Calculated properties

Li_Ga in wolframite-type GaTaO4 (1 in every 4 substituted) was studied in PBEsol, where its net spin moment of the cell equals 2 μB and its largest spin moment on one atom equals 0.207 μB.
Within PBEsol, As substituting for Se (site 5 of 6) in Cd3Hg2ZnSe6 (Pm) (1 in 12) (remark: doubtful) is found to have a net spin moment of the cell of 0.200 μB and a largest spin moment on one atom of 0.046 μB.
Cl_S in Ag3VSSe3 (R3m, no. 160) (1 in every 4 substituted) was studied in LAK, where its net spin moment of the cell equals 1 μB and its largest spin moment on one atom equals 1.314 μB.
Sb substituting for Fe in Li2FeSiO4 (Pmn21) (1 in 4) was studied in PBEsol, where its net spin moment of the cell equals 11 μB and its largest spin moment on one atom equals 3.117 μB.
In_Si in ZnSiO3 (Pnma, no. 62) (25% In substitution) was studied in LDA (remark: doubtful: the moment doesn't fit the electron count, so bands are partly filled on this k-mesh), where its net spin moment of the cell equals 0.735 μB and its largest spin moment on one atom equals 0.112 μB.
Neutral V_Ti (site 2 of 2) in NaLaTi2O6 (R3, no. 146) (40-atom supercell) was studied in r2SCAN-L (remark: doubtful: the cell isn't fully relaxed), where its net spin moment of the cell equals 4.002 μB and its largest spin moment on one atom equals 0.564 μB.
Au_Be in BeH2O2 (P212121, no. 19) (1 in every 8 substituted) was studied in MGGAC, where its net spin moment of the cell equals 1.001 μB and its largest spin moment on one atom equals 0.549 μB.
Within r2SCAN, As_Te in Li8N2Te (I41md, no. 109) (1 in every 4 substituted) (remark: doubtful: the moment doesn't fit the electron count, so bands are partly filled on this k-mesh) is found to have a net spin moment of the cell of 0.668 μB and a largest spin moment on one atom of 0.080 μB.
Sb_Te (site 1 of 2) in Cd6SSe3Te2 (Pm, no. 6) (1 in every 8 substituted) was studied in HSE06 (remark: doubtful), where its net spin moment of the cell equals 1 μB and its largest spin moment on one atom equals 0.234 μB.
Within PBEsol, In_Mg in Rb2MgMnF6 (Fm-3m, no. 225) (1 in every 4 substituted) is found to have a net spin moment of the cell of 19 μB and a largest spin moment on one atom of 4.378 μB.
Within vdW-DF2, Sb substituting for Ca in CaMnF6 (Fm-3m) (1 in 4) is found to have a net spin moment of the cell of 15 μB and a largest spin moment on one atom of 3.576 μB.
A neutral In-on-P antisite (site 3 of 4) in In6GaP4As3 (P1) (28-atom cell) was studied in r2SCAN (remark: doubtful), where its net spin moment of the cell equals 0.167 μB and its largest spin moment on one atom equals 0.025 μB.